Calculated properties

Mg₃Y₃Cu₂Ga (P31m), neutral Cu vacancy (V(Cu)), simulation box of 27 atoms / r2SCAN meta-GGA / mean outward NN displacement Δr around the defect 0.056 angstrom / largest displacement of a host atom 0.074 angstrom
Cs₂Ni₃S₄ (Fmmm) / SevenNet-0+D3(BJ) (machine-learned potential) / bulk elastic modulus 26 GPa
GaAl2As2Sb (Imm2), (010) surface, 6.2 Å film / r2SCAN+D3(BJ)-ATM / EA 4.67 eV
Ni₄Cu₄Zn (I4/mmm), (001) surface plane, film 5.3 angstroms in thickness / DFT (PBEsol) / WF 5.02 eV
HfZrCoSi2 (C2/m) / r2SCAN meta-GGA / a-axis length 9.857 angstrom / cell length b 3.852 angstrom / lattice constant c 9.375 angstrom / mass density 8.175 g/cm³ / mean nearest-neighbor separation 2.452 angstrom / lattice parameter β (conventional cell) 118.6 deg
ScGeSe (P4/nmm), (100) surface, 7.3 Å film / DFT (PBEsol) / specific surface energy 1.02 J/m^2
Ti2Rh4Ni2B (I4/mmm) / r2SCAN meta-GGA / density of states N(E) averaged over approximately EF ± 0.4 eV 0.543 states/eV per atom
MgYAu₄Zn₂, film with its surfaces parallel to the (112̄0) planes, thickness ≈ 9 Å, Cd substituted for the outermost Au / DFT (PBEsol) / density of states N(E) averaged over approximately EF ± 0.2 eV 0.389 states/eV per atom
TiVO₄ (P2₁/m), (010) surface plane, film 3.7 angstroms in thickness / HSE06 hybrid DFT / ionization potential 6.50 eV
Lu₂Ir₂O₇ (Fd3̄m), O-site S (S(O)) (next to 4 Lu), 1 of 28 replaced / GAM / density of states N(E) averaged over approximately EF ± 0.4 eV 0.471 states/eV per atom
Ti5AlSb2 (I4/mcm), (101) surface, 11.5 Å film / BEEF-vdW / density of states N(E) averaged over approximately EF ± 0.2 eV 1.186 states/eV per atom
TiHf₅C₅N (P2/m) / r2SCAN meta-GGA / a-axis length 5.607 angstrom / cell length b 3.241 angstrom / lattice constant c 7.917 angstrom
Ti3Mo2Si3 (Amm2), neutral Si vacancy (site 3 of 4), 32-atom cell, from the pure elements / DFT (PBEsol) / E_form 3.76 eV
TaS₂ (R3̄m), Ta-site In (In(Ta)), with 25% indium / rVV10 / density of states N(E) averaged over approximately EF ± 0.4 eV 0.406 states/eV per atom
FeGa₂Al₆ (P6̄2m), (101̄0) surface plane, film 12.1 angstroms in thickness / r2SCAN meta-GGA / specific surface energy 0.88 J/m^2
Mg₂Ru₂Sn (P4/mbm), (100) surface plane, film 13.2 angstroms in thickness / SG4 / WF 3.82 eV